Computed values

RPBE gives Pd diffusion along the coincidence interface of Cu(111) with β-Si3N4(0001) (matched at 9:1 surface cells, rotated by 0°, Si3N4 strained by -0.3% and -0.3%) (remark: the same calculation in r2SCAN missed its lab check; an idealized interface; may depend on the cell's width) a change in diffusion activation energy from bulk to boundary (direction of lowest activation energy) of -0.18 eV and an activation energy of the triple product sδD_gb minus that of bulk diffusion (easiest direction) of -0.29 eV.

r²SCAN ΔSCF on r²SCAN+rVV10 geometries gives a C atom (in CH3Ga; bonded to 3 H and Ga) of the adsorbed product of the step O-H* + O-GaMe2* → (O)2GaMe* + CH4 (earlier: GaMe3 binds at O-H and loses Me as CH4) on amorphous InGaZnO4 with 6.9 OH per nm² (coverage 0.86 per nm²) (remark: not checked against measurements; one small patch, and a learned potential made the glass; the surface is metastable, as it has a lower form; the product may have lower forms) a shift in carbon 1s binding energy from that of carbon bonded to 3 H and Ga in trimethylgallium vapour of -0.91 eV, an initial-state effect on the C 1s BE shift relative to the C atom bonded to 3 H and Ga in GaMe3 vapor of 0.15 eV and a C 1s core-level shift, final-state (screening) term, referenced to C bound to 3 H and Ga in gaseous Ga(CH3)3 of -1.06 eV.

r²SCAN with half a core hole predicts that an O atom (neighbours Ga at 1.84 Å (which has 4 O), Ga at 1.87 Å (5 O), Ga at 1.91 Å (4 O)) in a-In-Ga-O (cation ratio In:Ga = 1:2) (non-defective cell, melt-quench realization 8, spectrum broadened by 1 eV, photon energies calibrated using the experimental ZnO peak) (remark: not checked against measurements; a learned potential made the glass) has a maximum cross-section σ_max of the 1st of 2 O K-edge absorption peaks of 1.54 Mb and an O K-edge XAS intensity at the top of peak 2 of 2 (as a cross section) of 0.45 Mb.

PBEsol on rescaled r²SCAN geometries gives the bound Cl–vacancy pair, with the vacancy on the Ti site, in tetragonal Ti2CN (I41/amd, No. 141) (Cl next to 5 Ti and 4 C and 5 N, host C displaced off the lattice sites, including the vacancy's formation, Cl taken from HCl with release of H2, removed Ti referred to the pure element) (remark: not checked against measurements) a dissolution energy neglecting zero-point vibrations of 7.17 eV and a solution energy including r2SCAN zero-point energy of 7.18 eV.

r2SCAN gives an In atom (bonded to 5 O; 3.82 Å from the defect) at an O vacancy holding two H (charge 0; as two H on metals; the missing O was bonded to 4 In; nearest metals In at 1.7 Å, In at 2.4 Å, In at 2.4 Å, In at 2.8 Å and Zn at 3.7 Å) in a-In-Zn-O (cation ratio In:Zn = 2:1) (remark: not checked against measurements; a learned potential made the glass; includes a lasting rearrangement of the glass; with the core hole its sign may differ) an initial-state ΔBE(In 1s) vs. the In mean in the defect-free film of 0.40 eV and an initial-state In 1s core-level binding energy shift relative to the same atom in the defect-free structure of 0.07 eV.

rev-vdW-DF2 gives SiH3Cl on the CO-modified Mo3Si(110) slab (silicon termination, initial CO surface density 3.0 per nm²) (cell cross-section 1.35 nm^2) a net charge of the adsorbed species by Bader analysis of -0.40 e, an adsorption-induced work function change of 0.08 eV and an upper end of the adsorbate's harmonic vibrational spectrum of 2142 cm-1.

RPBE gives a single Ni adatom at an A step (with a square microfacet) of Hf(0001) (remark: the same calculation in r2SCAN+rVV10 missed its lab check on barriers; the slab's magnetism may be an artefact) a descent saddle-point energy for the hop mechanism, relative to the upper-edge adsorption site of 1.156 eV and an exchange barrier for interlayer transport down the step, measured from the upper-edge site of 0.875 eV.

r²SCAN on HSE06 geometries predicts that a vanadium dopant on an In site in cubic In2O3 (charge 0, spin 1, on the In site with 6 O at a mean 2.19 Å, about C2 symmetry, nucleus: In with 6 O at 2.12 to 2.25 Å, 3.82 Å from the atom with the most spin, mean of 2 alike) (remark: rough, as it's sensitive to the k-mesh; the isotropic part lacks core polarization) has an isotropic part of the ¹¹⁵In hyperfine interaction of 3.87 MHz and an anisotropic ¹¹⁵In hyperfine interaction constant b (A∥ = a + 2b) of 0.35 MHz.

G0W0@ωB97X-D3(BJ)//ωB97X-D3(BJ) predicts that gaseous LuMe (name: methyllutetium) (remark: not checked against measurements) has an ionization energy of occupied level 1, counted from the highest, degenerate levels grouped of 6.4 eV, an ionization energy of occupied level 2, counted from the highest, degenerate levels grouped of 9.6 eV, an ionization energy of occupied level 3, counted from the highest, degenerate levels grouped of 13.3 eV, an ionization energy of occupied level 4, counted from the highest, degenerate levels grouped of 16.5 eV, an ionization energy of occupied level 5, counted from the highest, degenerate levels grouped of 16.8 eV and an ionization energy of occupied level 6, counted from the highest, degenerate levels grouped of 21.1 eV.

HSE06 + one-dimensional multiphonon theory predicts that a Li dopant on a Ga site neighboring the F interstitial in wurtzite GaN (P63mc, No. 186) (spin magnetic moments of 1 and 0 μB in charge states 0 and -1, respectively) (remark: the same atoms are lower as another defect; such values missed their lab check badly, and real capture can be far faster) has a direct nonradiative multiphonon electron capture cross section at room temperature, initial charge state 0 of 3.3e-22 cm², a direct nonradiative multiphonon electron capture cross section at T = 150 K, initial charge state 0 of 3.8e-23 cm², a direct nonradiative multiphonon electron capture cross section at T = 450 K, initial charge state 0 of 2.9e-21 cm², a direct multiphonon electron capture coefficient at room temperature for the defect in charge state 0 of 8.6e-15 cm³/s and an apparent activation energy for thermally activated electron capture, from σn(T) near 300 K, capture at charge 0 of 0.12 eV.

ωB97M-V/C-PCM//B3LYP-D4 gives the cleavage of the Si–O bond by H3PO4 in water for the SiF3-OSiH3 cluster model of SiO2 (A-type (associative) path, +1 explicit H2O, 1 M etchant) (remark: this method missed its lab check) a ΔG‡(25 °C, largest rise from reactants or any earlier minimum) of 54.9 kJ mol⁻¹ and a log10 of the reaction rate per bond in 1/s from the Eyring equation at 25 °C with 1 M etchant of 3.2.

r2SCAN predicts that the W interstitial in m-HfO2 (ground-state structure at each charge state q) (remark: the supercell may bias an open shell's anisotropy; not checked against measurements) has a ∂E^f/∂ε_biax, (001) plane, tensile ε > 0, q = +1, EF = VBM of -93 meV/% and a strain derivative of the defect formation energy under uniaxial tension along [100], charge state +1, Fermi level at the VBM of -84 meV/%.

LAK on r²SCAN geometries gives a Ga atom (bonded to 4 O at 1.78 to 1.92 Å) in a-Ga-Zn-O (cation ratio Ga:Zn = 5:1) (quenched, defect-free, sample ID 3) (remark: such values missed their lab check; a learned potential made the glass) a ⁷¹Ga NMR quadrupolar coupling parameter C_Q of 26.4 MHz.

RPBE gives cubic RuSi (Pm-3m, No. 221) (constant hydrostatic P = −2 GPa, tension ∥ [111], other σij relaxed, σ and ε referenced to the state under P alone) (remark: not checked against measurements; in r2SCAN an instability sets in before the peak) a theoretical tensile strength, taken at the first true-stress peak of 17.5 GPa and an engineering strain at the peak of the tensile stress–strain curve of 30 %.

r2SCAN predicts that a C dopant on a P site neighboring a Se dopant on a P site in zinc-blende InP (F-43m, No. 216) (charge 0, Cs symmetry, atom: the defect's C, with 4 In as neighbours) has an on-site IFC along the stiffest principal axis (rest of the lattice fixed) of 12.7 eV/Å², an on-site force constant along the intermediate principal axis (all other atoms fixed) of 11.9 eV/Å² and a minimum principal value of the onsite force-constant tensor Φii (all other atoms clamped) of 11.0 eV/Å².

r²SCAN+rVV10 predicts that zinc blende GaN with Fe on 8.33% of the cation sites (stress-free, one quasi-random Ga44Fe4N48 cell) (remark: an electronic state is unsure) has an average Bader charge per Ga atom of 1.65 e, an average Bader charge per Fe atom of 1.53 e and an average Bader charge per N atom of -1.64 e.

r²SCAN ΔSCF on r²SCAN+rVV10 geometries predicts that a C atom (bonded to H, 2 C and Ru; one of 4 alike) of intact adsorbed (2,4-dimethylpentadienyl)(ethylcyclopentadienyl)ruthenium on bare Mo(110) (coverage 0.89 per nm²) (remark: its lab check passed, but had no case like this; partly dissociated, with a bond stretched by over 18%; a charge-transfer final state, so the main line may lie higher) has a binding energy of the C 1s photoemission line (zero at the Fermi level, calibrated using one measured line) of 284.70 eV.

r²SCAN with HSE06 band edges gives the Ta interstitial in tetragonal ordered In0.5Al0.5P (P-4m2, No. 115) (remark: a lower state may be missing; a charge may not be stable; a further charge may be stable) a q_min (lowest stable charge state) of -1 e.

ωB97X-D3(BJ) gives the reactant complex (RC) of the protolysis Mo(CH3O)2Cl3(g) + CH3OH(g) → Mo(CH3O)3Cl2(g) + HCl(g) (spin multiplicity 2) a H-Cl internuclear distance for the bond formed in going from reactants to products of 2.39 Å and a MBO(H–Cl) for the bond formed during the reaction of 0.06.

HSE06 (relaxed in HSE06) + transition-state theory with r²SCAN prefactors predicts that interstitial O in amorphous In-Ga-Zn oxide (In:Ga:Zn = 2:3:1) (mean over sites) (remark: a learned potential made the glass; not checked against measurements; it may sooner change its charge at most sites; a lower hop is often missed) has a log10 Γ for the lowest-barrier hop of the O–O bond onto a different pair of O, Γ in s⁻¹, q = 0, 100 °C of -6.4, a log10 Γ for the lowest-barrier hop of the O–O bond onto a different pair of O, Γ in s⁻¹, q = 0, 250 °C of -0.9 and a log10 Γ for the lowest-barrier hop of the O–O bond onto a different pair of O, Γ in s⁻¹, q = 0, 400 °C of 2.2.

r2SCAN predicts that an In atom (bonded to 6 O; 3.90 Å from the defect) at an O vacancy (charge 0; the missing O was bonded to 4 In; nearest metals In at 1.7 Å, In at 2.2 Å, In at 2.4 Å, In at 2.8 Å and In at 3.3 Å) in a-In-Ga-O (cation ratio In:Ga = 3:1) (remark: not checked against measurements; a learned potential made the glass; it may ionize in a larger cell; with the core hole its sign may differ) has an initial-state ΔBE(In 1s) vs. the In mean in the defect-free film of 0.25 eV and an initial-state In 1s core-level binding energy shift relative to the same atom in the defect-free structure of 0.01 eV.

rev-vdW-DF2//r²SCAN+rVV10 gives the etch step (*Si)2SiBr2 + Br2(g) → (*Si)SiBr3 + *SiBr (Br2 breaking the Si-Si back bond; once the site has reacted with 1 Br2) on Si(100)(2×1)-Br, one Br atop each dimer atom (1.18 nm^2 surface supercell) (remark: r2SCAN+rVV10 missed its lab check on barriers; a higher saddle may lie on the way; a ligand bridges two atoms, which the equation doesn't show; a lower path may exist; includes the strain of a crowded layer; one ligand starts as a bridge to another atom; other bonds change too; the saddle covers only a later part of the step; the saddle covers only part of the step) an energy barrier for the back reaction of 2.12 eV.

r2SCAN gives an O atom (bonded to 3 Ga; 1.66 Å from the defect) at interstitial H (charge -1; as a hydroxyl; nearest metals Ga at 2.4 Å, In at 2.5 Å, In at 2.6 Å, Ga at 2.6 Å and Ga at 2.8 Å) in amorphous In-Ga oxide (In:Ga = 1:1) (remark: not checked against measurements; a learned potential made the glass; it may ionize in a larger cell; metals trap two of the electrons, and in HSE06 such forms are almost never as stable as charge +1; includes a lasting rearrangement of the glass; without the cell's charged background, about 0.2 eV higher per unit of positive charge; with the core hole its sign may differ) an initial-state ΔBE(O 1s) vs. the O mean in the defect-free film of 0.24 eV and an initial-state O 1s core-level binding energy shift relative to the same atom in the defect-free structure of 0.12 eV.

HISS gives N-on-O substitutional defect near the amorphous HfO2/amorphous InGaZn4O7 heterointerface (1.9 Å from interface 2 in a-InGaZn4O7, coordinated by 1 Ga, 1 In and 2 Zn) (remark: one site in one model; one charge is only metastable; the glass itself may hold the carrier; includes a wider rearrangement of the stack; not converged with the cell's size; the same calculation in HSE06 missed its lab check) a trap energy ET − EV for the +3/+2 transition, with respect to the a-InGaZn4O7 valence band of 3.63 eV.

HISS gives a N dopant on an O site in cuprite Cu2O (spin magnetic moments of 1 and 0 μB in charge states 0 and -1, respectively) (remark: the carrier changes its orbital on the way; such barriers missed their lab check, and real ones can be far lower) an Eb (Marcus), hole capture, q = -1 of 1.22 eV.

r²SCAN+rVV10//rev-vdW-DF2 gives HF on Al/Ru-terminated RuAl(110) (remark: the same calculation in rev-vdW-DF2 missed its lab check on binding energies; the slab's lower magnetic state isn't used) a Gibbs free energy change on adsorption (harmonic) at 200 °C and 10 Pa of 0.59 eV, a Gibbs free energy change on adsorption (harmonic) at 300 °C and 10 Pa of 0.78 eV and a Gibbs free energy change on adsorption (harmonic) at 400 °C and 10 Pa of 0.96 eV.

r²SCAN+rVV10 predicts that a neutral Ge atom on Ga's site in clean (110) face of GaSb (periodic surface cell, 1.58 nm²) has a Bader partial charge on germanium in the outermost atomic layer of -0.02 e, a q_Bader(Ge), second atomic layer of 0.05 e, a Bader charge of Ge in the second subsurface layer of 0.04 e, a net Bader charge on the Ge atom, fourth atomic layer of 0.06 e and a Ge Bader charge, sixth atomic layer of 0.06 e.

PBE0-D3(BJ) on r²SCAN+rVV10 geometries gives the reaction Si-H + NH3 → Si-NH2 + H2 of one molecule with one Si-H bond in silicon-rich hydrogenated amorphous silicon nitride (SiN:H) with 13% H (modelled as Si52N56H16) (at one 1.48 Å bond picked for a low transition state, with the attacked Si bonded to 1 H and 3 N, and the leaving H to 1 Si) (remark: the glass is a bond-switching model) a calculated Eg (Γ point, unreacted cell without the molecule) of 4.08 eV, a calculated Eg(Γ) of the cell in the reactant complex of 3.83 eV and a calculated Γ-point band gap of the product supercell of 4.07 eV.

optB88-vdW//rev-vdW-DF2 predicts that the elementary step SiH4(ads) + F(ads) → SiH3(ads) + HF(ads) on Si-terminated TaSi2(10-12) at a precoverage of 15.7 F nm⁻² (cell cross-section 1.53 nm^2) (remark: not checked against measurements; the surface itself rearranges; the layer rearranges into a lower form than its reference; an adsorbed state may be short-lived; it may split as it lands; the layer rearranges into a higher form than its reference, and a lower one may exist; the layer has a lower arrangement that the search missed; the search may have missed a lower arrangement of the layer; may include a further rebuilding of the surface) has a reaction energy at infinite separation of the adsorbed species of 1.67 eV.

RPBE on rescaled r²SCAN geometries predicts that a freestanding [110]-oriented nanowire, 0.44 nm in diameter, of tetragonal Ru2Al3 (I4/mmm, No. 139) (5 atoms per unit cell, composition Al3Ru2) (remark: not checked against measurements) has an energy ΔE above the bulk crystalline phase (T = 0 K) of 1.682 eV atom⁻¹ and an energy relative to bulk, normalised to the nominal surface area (T = 0 K) of 2.16 J m-2.

r2SCAN predicts that Li on Zn's site next to interstitial H in zinc-blende ZnSe (F-43m) (charge 0, atom: Se with 1 Li at 2.39 Å and 3 Zn at 2.41 to 2.43 Å, 2.4 Å from the defect) has a ground-state Bader charge of Se of -0.93 e and a defect-induced change in the Bader charge on selenium of -0.13 e.

r2SCAN gives an extra Sr atom in porous organosilicate glass (SiCOH) with two methyl groups to three Si (charge +1, mean over cells' lowest sites) (remark: this method missed its lab check; the glass is a bond-switching model) a shortest interatomic distance from Sr of 2.61 Å.